Simulation summary

compound, symmetry, theory, result
Mg2ScWS6, "R3, no. 146", r²SCAN, density 3.948 g/cc; mean nearest-neighbor separation 2.440 angstrom; unit cell dimension a 6.331 angstrom; lattice parameter c 17.08 angstrom; mean bond length at the S site for 4-fold coordination 2.537 angstrom
Ca2La2Ir3RuSn4, "Fmm2, no. 42", r²SCAN, density 8.634 g/cc; mean nearest-neighbor separation 2.822 angstrom; unit cell dimension a 8.986 angstrom; lattice parameter b 9.019 angstrom; lattice parameter c 14.34 angstrom; mean bond length at the Ru site for 4-fold coordination 2.681 angstrom
NiPd5GeSi2, "Amm2, no. 38", GGA-PBEsol, density 9.684 g/cc; mean nearest-neighbor separation 2.404 angstrom; unit cell dimension a 3.460 angstrom; lattice parameter b 11.25 angstrom; lattice parameter c 6.337 angstrom; average of the 4 shortest interatomic distances from the Ni site 2.346 angstrom
Hf2O, "P-3m1, no. 164", r²SCAN, density 13.50 g/cc; mean nearest-neighbor separation 2.308 angstrom; unit cell dimension a 3.205 angstrom; lattice parameter c 5.160 angstrom; average of the 3 shortest interatomic distances from the Hf site 2.308 angstrom